Computed values

Calculations on YAlCO (R-3m) (-0.8% [11-20] uniaxial strain) with SevenNet-l3i5 (machine-learned potential) yield an energy relative to the unstrained cell of 0.634 meV/atom and a uniaxial stress, positive in tension of -1.884 GPa. Calculations on ordered In₀.₆Al₀.₄As₀.₄Sb₀.₆ (Cm) ((001) plane strained biaxially by -1%) with PET-OMAD-S (machine-learned potential) yield an energy relative to the unstrained cell of 1.456 meV/atom and a mean in-plane stress, positive in tension of -0.785 GPa. With MACE-MPA-0 (machine-learned potential), we obtain for MnCo3 (P63/mmc) (+2% biaxial strain in the (0001) plane) an energy relative to the unstrained cell of 7.834 meV/atom and a mean in-plane stress, positive in tension of 5.428 GPa. With PET-OMat-S (machine-learned potential), we obtain for Hf2MnCo3 (R-3m) (-1.5% biaxial strain in the (0001) plane) an energy relative to the unstrained cell of 5.853 meV/atom and a mean in-plane stress, positive in tension of -4.731 GPa. With PBEsol+D3, we obtain for GeI3 (R-3) (-1.5% biaxial strain in the (10-10) plane) an energy relative to the unstrained cell of 1.506 meV/atom and a mean in-plane stress, positive in tension of -0.440 GPa. Calculations on MnP-type NiSi (sheared by +1.8% between the [001] and [100] axes) with PET-OMAD-S (machine-learned potential) yield an energy relative to the unstrained cell of 1.529 meV/atom and a shear stress of 2.272 GPa. Calculations on MnPt₃ intermetallic (P4/mmm) ((001) plane strained biaxially by +1.6%) with r2SCAN (remark: doubtful) yield an energy relative to the unstrained cell of 6.747 meV/atom. Calculations on atokite (Pd₃Sn) (-3% biaxial strain parallel to (001), zero out-of-plane strain) with TM yield an energy relative to the unstrained cell of 40.36 meV/atom and a mean in-plane stress, positive in tension of -14.21 GPa. Calculations on V₃Co₇ intermetallic (C2/m) ((100) plane strained biaxially by -0.5%) with PET-OMAD-S (machine-learned potential) yield an energy relative to the unstrained cell of 0.799 meV/atom and a mean in-plane stress, positive in tension of -2.401 GPa. With r2SCAN, we obtain for beryllium mercury telluride (BeHg₄Te₅) (I-4) (+2.4% biaxial strain parallel to (001), zero out-of-plane strain) an energy relative to the unstrained cell of 10.04 meV/atom and a mean in-plane stress, positive in tension of 1.978 GPa. Calculations on sinoite (Si₂N₂O) (sheared by +1.2% between the [100] and [001] axes) with MACE-MPA-0 (machine-learned potential) yield an energy relative to the unstrained cell of 0.335 meV/atom and a shear stress of 0.737 GPa. With SevenNet-l3i5 (machine-learned potential), we obtain for Nb₂Mo₅ intermetallic (I4/mmm) (+0.8% [110] uniaxial strain) an energy relative to the unstrained cell of 0.277 meV/atom and a uniaxial stress, positive in tension of 0.678 GPa. Calculations on Pd₃In intermetallic (Pm-3m) (-0.8% [111] uniaxial strain) with SevenNet-l3i5 (machine-learned potential) yield an energy relative to the unstrained cell of 0.535 meV/atom and a uniaxial stress, positive in tension of -1.294 GPa. Calculations on Ruddlesden–Popper Li₂SrNb₂O₇ (I4/mmm) ((001) plane strained biaxially by +1%) with PBEsol yield an energy relative to the unstrained cell of 2.359 meV/atom and a mean in-plane stress, positive in tension of 3.321 GPa. Calculations on copper zinc silicide (Cu₂ZnSi₂) (C2/m) ((001) plane strained biaxially by -1%) with r2SCAN (remark: doubtful) yield an energy relative to the unstrained cell of 1.422 meV/atom. Calculations on MgPd₃Cu₂ intermetallic (P-3m1) ((10-10) plane strained biaxially by +3%) with rSCAN yield an energy relative to the unstrained cell of 15.61 meV/atom and a mean in-plane stress, positive in tension of 5.841 GPa. With SevenNet-0 (machine-learned potential), we obtain for tin carbide (SnC) (P6₃mc) (+1.6% [11-20] uniaxial strain) an energy relative to the unstrained cell of 2.609 meV/atom and a uniaxial stress, positive in tension of 3.178 GPa. Calculations on Cu₂GeS₃ (Imm2) (+4.5% biaxial strain parallel to (100), zero out-of-plane strain) with PET-OMAD-S (machine-learned potential) yield an energy relative to the unstrained cell of 39.01 meV/atom and a mean in-plane stress, positive in tension of 6.977 GPa. Calculations on FeSi-type RuGe (+0.75% [001] uniaxial strain) with PBEsol yield an energy relative to the unstrained cell of 0.347 meV/atom and a uniaxial stress, positive in tension of 1.131 GPa. Calculations on HfSSe (P6₃mc) (under uniaxial strain of +1.5% in the [1-100] direction, other dimensions fixed) with LDA yield an energy relative to the unstrained cell of 1.837 meV/atom and a uniaxial stress, positive in tension of 1.998 GPa. Calculations on Ag2O (R-3m) (+3.6% biaxial strain in the (0001) plane, other dimensions held) with PET-MAD-S 1.6 (machine-learned potential) yield an energy relative to the unstrained cell of 20.85 meV/atom and a mean in-plane stress, positive in tension of 5.948 GPa. Calculations on MoPt₅Cu₄ intermetallic (P4/mmm) ((001) plane strained biaxially by +1%) with EAM (force field) yield an energy relative to the unstrained cell of 0.959 meV/atom and a mean in-plane stress, positive in tension of 1.127 GPa. Calculations on Ga₂Al₂N₃P (Cm) (-2% [001] uniaxial strain) with PET-OMat-S (machine-learned potential) yield an energy relative to the unstrained cell of 3.154 meV/atom and a uniaxial stress, positive in tension of -3.794 GPa. With r2SCAN+D3(BJ), we obtain for β-InSe (-2% [0001] uniaxial strain) an energy relative to the unstrained cell of 1.244 meV/atom and a uniaxial stress, positive in tension of -0.708 GPa. With SevenNet-0 (machine-learned potential), we obtain for cubic CaSiO3 perovskite (Pm-3m) (-1.5% biaxial strain in the (001) plane) an energy relative to the unstrained cell of 4.194 meV/atom and a mean in-plane stress, positive in tension of -4.838 GPa. Calculations on high-pressure UO₃ (sheared by +3.6% between the [100] and [010] axes) with r2SCAN yield an energy relative to the unstrained cell of 5.266 meV/atom and a shear stress of 3.429 GPa. Calculations on pyrite-type SiN₂ ((001) plane strained biaxially by +2.4%) with SCAN+rVV10 yield an energy relative to the unstrained cell of 20.34 meV/atom and a mean in-plane stress, positive in tension of 18.30 GPa. With rVV10, we obtain for C24H18N6 (P-1) (-1.2% biaxial strain in the (010) plane) an energy relative to the unstrained cell of 0.247 meV/atom and a mean in-plane stress, positive in tension of -0.317 GPa. With MACE-MPA-0 (machine-learned potential), we obtain for ZnTa2O6 (P42/mnm) (+1% biaxial strain in the (100) plane) an energy relative to the unstrained cell of 2.049 meV/atom and a mean in-plane stress, positive in tension of 2.761 GPa. Calculations on Cd4HgS4Te (Cm) (+1.6% biaxial strain in the (001) plane, other dimensions held) with HSE06 (remark: doubtful: two programs disagree under PBEsol) yield an energy relative to the unstrained cell of 4.496 meV/atom. Calculations on cadmium gallium oxide (Cd₂Ga₂O₅) (R3m) (sheared by +5.4% between the [0001] and [11-20] axes) with PBEsol yield an energy relative to the unstrained cell of 2.500 meV/atom and a shear stress of 1.180 GPa. With EAM (force field), we obtain for TiCoCu (I4mm) (+1.6% biaxial strain in the (001) plane) (remark: doubtful: it relaxed to a cell whose proportions differ from the given one's by over 8%) an energy relative to the unstrained cell of 1.524 meV/atom and a mean in-plane stress, positive in tension of 1.197 GPa.